Calculated properties

orthorhombic FeCoNi2 (Pmm2, orthorhombic), -3% (001) biaxial strain, out-of-plane dimension fixed by PBE -> net magnetization 1.3 μ_B/atom
In2GaAlSb4 (R3m), +3% biaxial strain in the (0001) plane, other dimensions held by PBE (remark: doubtful: the gap is so narrow that the bands may be crossed or inverted) -> calculated direct band gap 0.080 eV
tetragonal MgZnO2 (P4/mmm, tetragonal) by r2SCAN+rVV10 (remark: doubtful: it includes the strain energy of another functional's geometry) -> total energy with respect to the R-3m-ordered phase -1.996 meV per atom
tetragonal WMoO6 (P4/n, tetragonal), under biaxial strain of -1.2% in the (001) plane by PET-MAD-S 1.6 (machine-learned potential) -> E_strain 2.358 meV per atom, direction-averaged in-plane stress σip (positive for tension) -2.383 GPa
Ni3Sn2Bi2 (Cm), +3% uniaxial strain along [100], other dimensions held by PBEsol -> calculated band-gap energy 0.0 eV
AlB2N2P (Cm), -1.5% uniaxial strain along [001] by PBE+D3(BJ) (remark: doubtful: the result may have an error that comes from the set-up or the analysis) -> largest Al–ligand distance in the first coordination shell 1.872 Å
trigonal BeCdNI (P3m1, trigonal), at 5 GPa by PBEsol -> cell length a 3.685 Å, c 6.339 Å, calculated density 5.844 g cm⁻³, mean NN distance 1.937 Å, mean bond length between the I site and its 3 nearest neighbours 2.529 Å
A15 Nb3Al (Pm-3n, cubic) by CHGNet 0.3.0 (machine-learned potential) -> volume 18 Å3/atom
ZnBi2Te4, 2D sheet by vdW-DF2 -> IP 5.5 eV
monoclinic Ir2Cl3Br3 (Pm, monoclinic) by LDA -> CBM effective mass 1.25 m_0
trigonal GaBPSb (P3m1, trigonal), under biaxial strain of -1.6% in the (10-10) plane by LDA (remark: without LO-TO splitting) -> highest Γ-point phonon frequency 701 1/cm
MnFePtNi5 (Pmmm) by PBEsol -> volume 11 Å3/atom